DFT results

Task: estimate the r2SCAN result for an O atom (bonded to 3 Ga at 1.83 to 1.93 Å) in low-density amorphous InGaZnO4 (4.75 g/cm³) (pristine, quenched model 3) (remark: such values missed their lab check; a learned potential made the glass).
Answer: oxygen-17 quadrupolar coupling C_Q 4.86 MHz and quadrupole asymmetry parameter η 0.15

Q: What does r2SCAN give for an O atom (bonded to 2 In, 1 Ga and 1 Zn at 2.02 to 2.18 Å) in a-InGaZnO (In:Ga:Zn = 3:2:1) (pristine, quenched model 2) (remark: such values missed their lab check; a learned potential made the glass)?
A: The oxygen-17 quadrupolar coupling C_Q is -2.97 MHz and the quadrupole asymmetry parameter η is 0.20.

Q: What does r2SCAN give for an O atom (neighbours Ga at 1.85 Å (which has 4 O), Zn at 1.95 Å (4 O), Zn at 2.05 Å (5 O), Zn at 2.07 Å (4 O); 2.57 Å from the defect) at interstitial H (charge -1; as H on metal; nearest metals Zn at 1.7 Å, Zn at 1.8 Å, In at 2.1 Å, In at 3.1 Å and In at 3.3 Å) in a-InGaZnO (In:Ga:Zn = 2:1:1) (remark: such values missed their lab check; a learned potential made the glass; usually not the lowest form at this charge; the sign means little, as η is near 1)?
A: The oxygen-17 quadrupolar coupling C_Q is -2.40 MHz and the quadrupole asymmetry parameter η is 0.91.

Q: What does r2SCAN give for an O atom (bonded to 1 In and 2 Ga; 2.70 Å from the defect) at interstitial H (charge -1; as H on metal; nearest metals Zn at 1.8 Å, In at 1.8 Å, Ga at 2.6 Å, Zn at 2.9 Å and Zn at 3.0 Å) in a-InGaZnO (In:Ga:Zn = 1:3:2) (remark: such values missed their lab check; a learned potential made the glass; usually not the lowest form at this charge)?
A: The oxygen-17 quadrupolar coupling C_Q is 5.70 MHz and the quadrupole asymmetry parameter η is 0.80.

Task: estimate the r2SCAN result for an O atom (bonded to 1 In, 1 Ga and 1 Zn; 2.94 Å from the defect) at an O vacancy holding one H (charge +1; as H on metal; the missing O was bonded to 1 In and 2 Ga; nearest metals Zn at 2.0 Å, In at 2.3 Å, Ga at 2.7 Å, Ga at 3.1 Å and Ga at 3.4 Å) in a-InGaZnO (In:Ga:Zn = 1:4:1) (remark: such values missed their lab check; a learned potential made the glass; includes a lasting rearrangement of the glass).
Answer: oxygen-17 quadrupolar coupling C_Q 5.37 MHz and quadrupole asymmetry parameter η 0.28

Task: estimate the r2SCAN with semicore states result for an O atom (bonded to 2 In and 2 Zn at 1.94 to 2.30 Å) in amorphous indium-zinc oxide (1:1 In:Zn) (pristine, quenched model 3) (remark: such values missed their lab check; a learned potential made the glass).
Answer: oxygen-17 quadrupolar coupling C_Q 2.51 MHz

Task: estimate the HSE06 on r2SCAN geometries result for an O atom (bonded to 1 In and 2 Ga at 1.86 to 2.18 Å) in amorphous indium-gallium oxide (1:1 In:Ga) (pristine, quenched model 4) (remark: such values missed their lab check; a learned potential made the glass).
Answer: oxygen-17 quadrupolar coupling C_Q 6.89 MHz

Q: What does HSE06 on r2SCAN geometries give for an O atom (bonded to 2 In and 2 Zn; 3.56 Å from the defect) at an O vacancy holding two H (charge +2; as one H on metal and a hydroxyl; the missing O was bonded to 4 In; nearest metals In at 2.0 Å, In at 2.2 Å, In at 2.3 Å, In at 2.5 Å and Ga at 3.5 Å) in amorphous In-Ga-Zn oxide (In:Ga:Zn = 3:1:2) (remark: such values missed their lab check; a learned potential made the glass; includes a lasting rearrangement of the glass)?
A: The oxygen-17 quadrupolar coupling C_Q is 2.15 MHz.

Q: What does HSE06 on r2SCAN geometries give for an O atom (bonded to 3 In and 1 Ga at 1.81 to 2.55 Å) in amorphous indium-gallium oxide (3:1 In:Ga) (pristine, quenched model 1) (remark: such values missed their lab check; a learned potential made the glass)?
A: The oxygen-17 quadrupolar coupling C_Q is 4.22 MHz.

Q: What does HSE06 on r2SCAN geometries give for an O atom (bonded to 1 In, 1 Ga and 1 Zn; 2.66 Å from the defect) at interstitial H (charge -1; as H on metal; nearest metals Zn at 1.7 Å, Zn at 1.7 Å, Ga at 2.5 Å, Zn at 3.0 Å and Ga at 3.2 Å) in a-InGaZnO (In:Ga:Zn = 1:1:2) (remark: such values missed their lab check; a learned potential made the glass; usually not the lowest form at this charge)?
A: The oxygen-17 quadrupolar coupling C_Q is 5.50 MHz.

Q: What does HSE06 on r2SCAN geometries give for an O atom (bonded to 1 In and 3 Zn; 2.84 Å from the defect) at an O vacancy holding one H (charge +1; as H on metal; the missing O was bonded to 2 In and 1 Zn; nearest metals Zn at 1.8 Å, In at 2.0 Å, In at 2.3 Å, In at 3.3 Å and Zn at 3.5 Å) in a-InGaZnO (In:Ga:Zn = 2:1:3) (remark: such values missed their lab check; a learned potential made the glass)?
A: The oxygen-17 quadrupolar coupling C_Q is -2.14 MHz.

Q: What does r2SCAN give for an O atom (bonded to 3 Ga; 3.29 Å from the defect) at interstitial H (charge +1; as a hydroxyl; nearest metals Ga at 2.5 Å, Ga at 2.6 Å, Ga at 2.6 Å, Ga at 3.2 Å and Ga at 3.3 Å) in amorphous Ga2O3 (a-Ga2O3) (remark: such values missed their lab check; a learned potential made the glass; the sign means little, as η is near 1)?
A: The oxygen-17 quadrupolar coupling C_Q is 4.68 MHz and the quadrupole asymmetry parameter η is 0.90.

Q: What does r2SCAN give for an O atom (bonded to 2 In and 1 Ga; 2.43 Å from the defect) at interstitial H (charge -1; as H on metal; nearest metals Zn at 1.6 Å, Zn at 1.7 Å, In at 2.6 Å, In at 2.7 Å and In at 3.5 Å) in a-InGaZnO (In:Ga:Zn = 3:1:1) (remark: such values missed their lab check; a learned potential made the glass; usually not the lowest form at this charge; includes a lasting rearrangement of the glass)?
A: The oxygen-17 quadrupolar coupling C_Q is 2.84 MHz and the quadrupole asymmetry parameter η is 0.17.

Task: estimate the LAK on r2SCAN geometries result for an O atom (bonded to 2 In and 1 Ga; 3.35 Å from the defect) at interstitial H (charge -1; as H on metal; nearest metals Ga at 1.6 Å, Zn at 2.0 Å, In at 2.7 Å, Zn at 3.0 Å and Zn at 3.3 Å) in amorphous In-Ga-Zn oxide (In:Ga:Zn = 4:2:3) (remark: such values missed their lab check; a learned potential made the glass; usually not the lowest form at this charge).
Answer: oxygen-17 quadrupolar coupling C_Q 4.51 MHz

Q: What does r2SCAN give for an O atom (bonded to 4 Zn; 3.34 Å from the defect) (the lower in coupling of 2 such) at an O vacancy (charge 0; the missing O was bonded to 1 In and 3 Zn; nearest metals Zn at 1.7 Å, Zn at 1.8 Å, In at 2.0 Å, Zn at 2.4 Å and In at 3.3 Å) in amorphous indium-zinc oxide (1:3 In:Zn) (remark: such values missed their lab check; a learned potential made the glass; the sign means little, as η is near 1)?
A: The oxygen-17 quadrupolar coupling C_Q is 1.15 MHz and the quadrupole asymmetry parameter η is 0.92.